N₃₃Sc₇TaTi₂₂W₃ (space group Cm) by DFT-r2SCAN → shear modulus μ 182 GPa, Young's modulus (Y) 448 GPa
CsIr₂O₄ (space group P2₁/m) by DFT-r2SCAN → shear modulus μ 29 GPa, Young's modulus (Y) 79 GPa
CsGa₃Te₄ (space group Pbam) by r2SCAN+rVV10 → shear modulus μ 10 GPa, Young's modulus (Y) 26 GPa
SiTa₂ (space group I4/mcm) by DFT-r2SCAN → shear modulus μ 124 GPa, Young's modulus (Y) 315 GPa
KSrRh4As4 (space group Cmmm) by DFT-r2SCAN → shear modulus μ 35 GPa, Young's modulus (Y) 90 GPa
B₆Ni₂₀Zn₃ (space group Fm3̄m) by DFT-r2SCAN → shear modulus μ 91 GPa, Young's modulus (Y) 241 GPa
Ba₃Ca₃Ga₂Ir (space group P6̄2m) by DFT-r2SCAN → shear modulus μ 10 GPa, Young's modulus (Y) 26 GPa
LiNaO₂₁Si₁₀ (space group P1̄) by r2SCAN+rVV10 → shear modulus μ 33 GPa, Young's modulus (Y) 76 GPa